Computed values

crystal & space group & system & theory & result \\
\hline
monoclinic NpRb$_{2}$ScTe$_{4}$ & P2/m & 237Np Mössbauer spectroscopy & r²SCAN+rVV10 & δ(Np) relative to NpAl$_{2}$ 23 mm/s \\
orthorhombic O$_{17}$Pb$_{15}$Ti & Pmm2 & - & r²SCAN+rVV10 shifted to the HSE06 gap & real part of the refractive index for E ∥ a at 589 nm 2.61; n$_{b}$(589 nm) 2.63; index of refraction for c-polarized light (589 nm) 2.51 \\
rhombohedral GePt$_{3}$Y$_{2}$ & R$\bar{3}$m & - & DFT (r2SCAN) & real part of the dielectric function at 633 nm -1.6; absorptive part ε$_{2}$ of the complex permittivity for 633 nm light 15 \\
rhombohedral LaPY$_{2}$ & R$\bar{3}$m & - & r²SCAN+rVV10 & bare plasma frequency ω$_{pl}$ 1.96 eV; RMS Fermi velocity 1.91 ×10⁵ m/s; interconnect figure of merit ρλ 27.5 ×10⁻¹⁶ Ω m²; smallest principal plasma frequency 1.52 eV; maximum plasma energy ħω_p 2.15 eV; resistivity–mean free path product along the best axis 24.0 ×10⁻¹⁶ Ω m² \\
monoclinic At$_{4}$Pa & C2/m & - & r²SCAN+rVV10 shifted to the HSE06 gap & long-wavelength refractive index 2.22; electronic part of the relative permittivity (ε$_{el}$) 4.92; refractive index at a wavelength of 589 nm 2.33; optical anisotropy Δn in the long-wavelength limit 0.099; 589 nm birefringence 0.129; photon energy hν at the 1 per micron onset of direct absorption 2.68 eV \\
PdAg6Au & P4/mmm & - & DFT (r2SCAN) & bulk modulus B$_{0}$ 118 GPa \\
cubic SbSe$_{3}$Tl$_{3}$ & P2$_{1}$3 & - & r²SCAN+SOC & magnitude of the valence-band spin splitting 15 meV; spin-splitting energy ΔE (CB) 65 meV \\
tetragonal AuCuLaSn$_{2}$ & P4/nmm & - & DFT (r2SCAN) & La 5d contribution to N(E$_{F}$) in states per eV per La atom 0.55; La 4f contribution to N(E$_{F}$) in states per eV per La atom 0.12; Cu 3d contribution to N(E$_{F}$) in states per eV per Cu atom 0.095; Au 5d contribution to N(E$_{F}$) in states per eV per Au atom 0.11; Sn 5s contribution to N(E$_{F}$) in states per eV per Sn atom 0.043; Sn 5p contribution to N(E$_{F}$) in states per eV per Sn atom 0.37 \\
tetragonal Cs$_{2}$K$_{2}$O$_{5}$Te & P4$_{2}$/mnm & - & DFT (r2SCAN) & average Bader volume per Cs atom 34.5 Å³; average Bader volume per K atom 18.3 Å³; average Bader volume per Te atom 11.4 Å³; average Bader volume per O atom 17.1 Å³ \\
LaNiAgSi2 & P4/nmm & - & DFT (r2SCAN) & imaginary part of the interband dielectric function at 0.5 eV 45; imaginary part of the interband dielectric function at 0.75 eV 25; imaginary part of the interband dielectric function at 1 eV 21; imaginary part of the interband dielectric function at 1.25 eV 22; imaginary part of the interband dielectric function at 1.5 eV 18; imaginary part of the interband dielectric function at 2 eV 15 \\
monoclinic Ba$_{6}$Pd$_{3}$Rh & P2$_{1}$/c & - & DFT (r2SCAN) & Ba 5d contribution to N(E$_{F}$) in states per eV per Ba atom 0.64; Rh 4d contribution to N(E$_{F}$) in states per eV per Rh atom 0.15; Pd 4d contribution to N(E$_{F}$) in states per eV per Pd atom 0.066 \\
orthorhombic C$_{4}$H$_{10}$O$_{2}$SSn & Pnma & - & r²SCAN+rVV10 & hull distance 127 meV/atom; cohesive energy per atom 4.09 eV/atom; theoretical density 2.06 g cm⁻³; spin-orbit-corrected formation energy per atom -0.399 eV/atom \\